{"compound": "MgCa6Sr2", "space_group": "#187", "method": "r²SCAN", "ρλ product along the least favorable axis [×10⁻¹⁶ Ω m²]": 58.6, "spin polarization P of the electric current [%]": 36}